DFT results

Crystal & Space group & experiment & Theory & Remark & Formation enthalpy [eV per atom] \\
\hline
Sn$_2$TiS$_6$ & #148 & - & LDA & doubtful: it includes the strain energy of another functional's geometry & -0.74 \\
Ta$_2$Y$_3$N$_5$O$_2$ & #139 & - & MACE-MPA-0 (machine-learned potential) & - & -1.89 \\
AgLaF$_4$ & #123 & - & WC & - & -2.99 \\
Cr3Pd & Pm-3n & - & rSCAN & doubtful: it includes the strain energy of another functional's geometry & 0.47 \\
Ti$_2$SiN & #166 & - & rev-vdW-DF2 & doubtful: it includes the strain energy of another functional's geometry & -1.22 \\
TlCuSe & P63/mmc & TlCuSe (P4/nmm): formation enthalpy = -80.5 kJ/mol (298 K, EMF) & PBEsol & - & -0.20 \\
Sn$_3$Ga$_5$ & #123 & - & r2SCAN & - & 0.21 \\
GaScN$_2$ & #164 & - & MACE-MPA-0 (machine-learned potential) & - & -0.96 \\